Simulation summary

Within ωB97X-D3(BJ), the gas-phase silylation Ti(N(CH3)2)4 + SiH2Cl2 → Ti(N(CH3)2)3(SiHCl2) + HN(CH3)2 is found to have a Ti-Si distance (new bond in the first product) of 2.56 Å, a Ti-Si Mayer bond order (new bond in the first product) of 0.83, a Hirshfeld charge on the Ti in the first product of 0.40 e, a H-N distance (new bond in the second product) of 1.01 Å and a H-N Mayer bond order (new bond in the second product) of 0.98.